Computed values

When Fe6Pt5Ni(0 0 1) surface (Immm) (d_slab = 11.2 Å) is calculated with DFT-PBEsol, the magnetization M is 1.64 μB/atom.

We ran DFT-HSE06 on B1 tantalum monocarbide and found that its near-Fermi-level density of states (DOS, window half-width ≈ 0.4 eV) is 0.255 states/eV per atom.

We ran HISS on ordered Hf0.4Zr0.6C(1 0 0) surface (C2/m) (d_slab = 9.5 Å) (remark: doubtful: it includes the strain energy of another functional's geometry) and found that its specific surface energy is 4.31 J m-2.

We ran DFT-PBEsol on the neutral V_Zr defect (8-fold site) in Zr10Ga3Sb3 (P-62m) (cell size N_atoms = 32) and found that its near-Fermi-level density of states (DOS, window half-width ≈ 0.4 eV) is 0.684 states/eV per atom.

We ran MS-B86bl on the Li_In defect in antiperovskite Sc3InN (Pm-3m) (1 out of 8) and found that its near-Fermi-level density of states (DOS, window half-width ≈ 0.4 eV) is 0.474 states/eV per atom.

We ran DFT-PBEsol on Li4Ti4Pt4Al3Ga (I4mm) and found that its formation energy from the elements is -0.53 eV/atom.

When the Br_S defect (3-fold site) in Ag2Cr2SiS6 (C2/m) (1 out of 18) is calculated with DFT-PBEsol (remark: not the ground state), the total magnetization of the cell is 17 μ_B and the maximum spin magnetic moment on a single atom is 2.587 μ_B.

We ran DFT-r2SCAN on Heusler HoCu2In(1 1 0) surface (d_slab = 4.6 Å) (remark: doubtful: it includes the strain energy of another functional's geometry) and found that its specific surface energy is 0.92 J m-2.

We ran HSE06+D3(BJ) on diindium tritelluride (P1) (remark: doubtful: the step to a band edge, which was taken from another method's bands, may not hold here) and found that its calculated max. energy gap near E_F is 0.911 eV and its calculated HOMO-LUMO energy gap ΔE_HL is 0.911 eV. In experiments on In2Te3 (sphalerite, high-temperature, F-43m), the band gap is 1.0 eV (298 K, approximate).

We ran GAM on P substituting for Bi in MgBi2O6 (P42/mnm) (1 in 8) and found that its calculated HOMO-LUMO energy gap ΔE_HL is 0.017 eV.

When the neutral V_O defect (next to 3 Al) in CdAl2SnO6 (P-3m1) (cell size N_atoms = 30) is calculated with PBEsol+D3(BJ), the calculated HOMO-LUMO energy gap ΔE_HL is 0.000 eV.

When Rh3Pd(1 0 0) surface (I4/mmm) (d_slab = 5.7 Å) is calculated with r2SCAN+rVV10 (remark: doubtful: it includes the strain energy of another functional's geometry), the specific surface energy is 2.65 J m-2.

When YHfCu4 (P4/mmm) is calculated with HSE12s, the near-Fermi-level density of states (DOS, window half-width ≈ 0.2 eV) is 0.398 states/eV per atom.

We ran DFT-PBEsol on uranium monosilicide(0 1 0) surface (Pnma) (d_slab = 3.5 Å) (remark: doubtful) and found that its maximum spin magnetic moment on a single atom is 2.353 μ_B.

When the In_Al defect in CoPt2Al (I4/mmm) (1 out of 8) is calculated with DFT-r2SCAN, the near-Fermi-level density of states (DOS, window half-width ≈ 0.4 eV) is 0.313 states/eV per atom, the near-E_F spin polarization is -24.87 %, the total magnetization of the cell is 17.37 μ_B and the maximum spin magnetic moment on a single atom is 2.038 μ_B.

We ran DFT-r2SCAN on Hf3C2N(10-10) surface (P-3m1) (d_slab = 11.2 Å) and found that its near-Fermi-level density of states (DOS, window half-width ≈ 0.2 eV) is 0.299 states/eV per atom.

We ran DFT-HSE06 on MgRuGa (I4mm) and found that its near-Fermi-level density of states (DOS, window half-width ≈ 0.2 eV) is 0.289 states/eV per atom and its Fermi-surface average of v_F is 6.704 10⁵ m/s.

When Ba substituting for Sc in wolframite-type ScNbO4 (P2/c) (1 in 4) is calculated with PET-OMat-S (machine-learned potential), the ΔE_sub is 4.75 eV.

We ran r2SCAN+SOC on CaPdIn5 (P4/mmm) and found that its near-Fermi-level density of states (DOS, window half-width ≈ 0.4 eV) is 0.331 states/eV per atom.

When LaCu3P2(1 0 0) surface (C2/m) (d_slab = 6.6 Å) is calculated with DFT-HSE06, the work function is 3.13 eV.

When Sc4RhCu2Ga(10-10) surface (R-3m) (d_slab = 6.6 Å) is calculated with DFT-HSE06 (remark: doubtful: it includes the strain energy of another functional's geometry), the specific surface energy is 1.58 J m-2.

We ran BEEF-vdW on Sr2FeO3Br (P4/nmm) (remark: doubtful: differences from other cells or methods may come from unequal k-meshes, smearings or other settings) and found that its near-E_F spin polarization is -74.74 %.

We ran DFT-r2SCAN on MgHf2C(11-20) surface (R-3m) (d_slab = 8.1 Å) and found that its work function is 3.40 eV.

When Pb4SnSSe4 (I4/m) is calculated with MS-B86bl, the calculated direct band gap is 0.249 eV.